Simulation summary

## SrAu2Hg [#225]
r²SCAN results
ΔEf: -0.52 eV atom⁻¹

## AgCu2TaS4 [#111]
r²SCAN results
ΔEf: -0.68 eV atom⁻¹

## LuPdGe [#189]
r²SCAN results
ΔEf: -0.98 eV atom⁻¹

## NaScAs2O7 [#5]
r²SCAN results
ΔEf: -2.12 eV atom⁻¹

## LiAlCl4 [#13]
r2SCAN+rVV10 results
ΔEf: -1.91 eV atom⁻¹

## AgGaGeSe4 [#82]
r²SCAN results
ΔEf: -0.45 eV atom⁻¹

## CaMnCdP2 [#156]
r²SCAN results
ΔEf: -0.82 eV atom⁻¹

## SrPd2Ge2 [#139]
r²SCAN results
ΔEf: -0.73 eV atom⁻¹

## W9Al2Si [#131]
r²SCAN results
ΔEf: -0.08 eV atom⁻¹

## CsBr2F [P4mm]
r2SCAN+rVV10 results
ΔEf: -1.51 eV atom⁻¹

## CaAgAsO4 [#63]
r²SCAN results
ΔEf: -1.84 eV atom⁻¹

## RbAgO [I4/mmm]
r²SCAN results
ΔEf: -0.86 eV atom⁻¹